- 2H-SiC: HSE06@PBE theoretical band-gap energy 3.20 eV [experimental value: band gap = 3.3 eV (2H)]
- cubic LaH<sub>2</sub>, (001)-plane biaxial strain: +3%, cell clamped out of plane: DFT-PBE (remark: without LO-TO splitting) highest phonon wavenumber at q = 0 (without LO–TO splitting) 888 1/cm
- Ta (Im-3m), +3% biaxial strain in the (001) plane: DFT-PBEsol ρ<sub>calc</sub> 16.64 g cm⁻³, mean nearest-neighbor separation 2.866 angstrom, min. Ta–1NN distance 2.866 angstrom, maximum first-shell Ta–neighbour separation r<sub>max</sub> 2.866 angstrom, strain component in the direction normal to (001) -3.706 % [experimental value: unstrained Ta (bcc, Im-3m): density = 16.7 g/cm³ (293 K)]
- AlB2-type HfB<sub>2</sub> (P6/mmm, No. 191), under an applied pressure of 5 GPa: DFT-PBEsol incompressibility 284 GPa [experimental value: HfB2 (P6/mmm) at ambient pressure: bulk modulus = 222 GPa]
- ZnCdS<sub>2</sub> (P6<sub>3</sub>mc, No. 186): rev-vdW-DF2 CBM effective mass 0.14 mₑ
- ZnMgTe<sub>2</sub> (P-4m2, No. 115): DFT-PBEsol incompressibility 43 GPa
- NiSe (P63/mmc), on the lattice of NiS: PW91 (remark: doubtful) mean magnitude of the group velocity on the Fermi surface 4.664 10⁵ m/s
- ZrSiC<sub>2</sub> (P3m1, No. 156): DFT (LDA) hole eff. mass (directional harmonic avg.) 0.356 mₑ
- GaBNP (P3m1, No. 156), ε<sub>biax</sub> = +1.5% in the (0001) plane: HSE06@PBE theoretical band-gap energy 1.27 eV
- Mg2HgSSe2 (I-4m2): DFT-PBEsol mean atomic volume 25.8 Å³ per atom
- CdHgS<sub>2</sub> (P3m1, No. 156): Stillinger-Weber (force field) c<sub>44</sub> 29.37 GPa, Poisson's ratio (Voigt–Reuss–Hill average) 0.286, isotropic aggregate V<sub>P</sub> 4.149 km s⁻¹, isotropic aggregate V<sub>S</sub> 2.273 km s⁻¹, θ<sub>D</sub> from elastic constants 258.1 K
- Al<sub>2</sub>Ti (I4/mmm, No. 139): DFT-PBE electronic density of states near the Fermi level (within about 0.2 eV) 0.517 states/eV per atom, mean magnitude of the group velocity on the Fermi surface 4.600 10⁵ m/s
- CaCl2 (Fm-3m): optB88-vdW theoretical band-gap energy 5.10 eV [experimental value: CaCl2 (Pnnm): band gap = 10.5 eV (single crystal, XPS and quantum yield)]
- Cd<sub>3</sub>S<sub>2</sub>Se (I-4m2, No. 119): DFT-PBEsol mean atomic volume 25.9 Å³ per atom
- wurtzite InN, under an applied pressure of 15 GPa: r2SCAN+D3(BJ) theoretical minimum vertical band gap 0.378 eV [experimental value: InN (P63mc) at ambient pressure: band gap = 0.7 eV (approximate)]
- Sr2N (R-3m): WC basal-plane ρλ 26.06 10⁻¹⁶ Ω m², product of resistivity and electron mean free path along the c direction 266.3 10⁻¹⁶ Ω m²